Simulation summary

Q: What does rev-vdW-DF2 give for the reaction Ru(tmm)(CO)3* + O* → Ru(CO)3* + CH2C(CH2)CH2O* on Ru(0001) precovered with 10.1 O per nm² (1.59 nm² cell, tmm: trimethylenemethane) (remark: the barrier may be far too high, as the path may not begin at the reactant's lowest pose; the barrier may be too low, as DFT didn't follow the whole path; DFT didn't follow the whole path)?
A: The Ru-C bond length in the transition state (breaking bond) is 3.38 Å, the r(C···O) of the newly forming bond in the transition structure is 1.47 Å, the imaginary frequency of the transition state (magnitude, rigid slab) is 56 1/cm, the net Bader charge on the adsorbate in the activated complex is -0.30 e and the change in forward activation energy on including zero-point energy is 0.01 eV.